First-principles data

zinc-blende CdTe, interstitial hydrogen atom neighboring a phosphorus-on-tellurium substitution, charge 0, atom: P with 1 H at 1.43 Å and 3 Cd at 2.54 Å, part of the defect | HSE06 ΔSCF on r2SCAN geometries (remark: such values missed their lab check, which had only other elements) | P 2p binding energy minus that of phosphorus substituting for tellurium in charge state -1: 1.10 eV